Simulation summary

Experiment gives In0.5Al0.5N (alloy, wurtzite, P63mc) an optical gap of 2.56 eV (film, sputtered on sapphire, degenerate n-type 10^20-10^21 cm-3, Burstein-Moss shifted). HSE12s gives ordered In₀.₅Al₀.₅N (space group Pna2₁) a calculated minimum vertical band gap of 2.975 eV.
r2SCAN predicts that the (101̄0) surface of Zr₈NO₂ (space group P3̄m1) (slab thickness = 17.5 Å) has a mean nearest-neighbor separation of 2.119 Å, a film thickness (nucleus to nucleus) of 15.86 Å and a smallest interatomic separation of 2.082 Å.